Computed values

When interstitial Li (Liᵢ) diffusion in titanium (P6₃/mmc, #194) is calculated with r2SCAN meta-GGA (remark: not checked against measurements; a lower path may be missing), the solution energy at the highest saddle (against bulk Li) is 2.98 eV.